We ran harmonic transition-state theory on RPBE//rev-vdW-DF2 on the reaction Cu(hfac)2* + H* → Cu(hfac)* + Hhfac* on Cu(111) (Hhfac: hexafluoroacetylacetone (enol), hfac: hexafluoroacetylacetonate) (remark: a lower path, on which other bonds change too, may exist; only an estimate, as no saddle converged) and found that its log10 kb (s⁻¹ per site, unit coverages) at 300 °C is -5.0.
We ran harmonic transition-state theory on RPBE//rev-vdW-DF2 on CH3CH2I* dissociation to CH2CH2I* + H* on CO/Mo(110) with 10.7 CO species/nm² (cell cross-section 1.12 nm^2) (remark: the barrier may be too high, as the path starts above the reactants' lowest state; further bonds break past the saddle) and found that its log10 kb (s⁻¹ per site, unit coverages) at 300 °C is 13.1 and its log10 of the reactive sticking coefficient at 300 °C, neglecting site blocking by the layer is -32.6.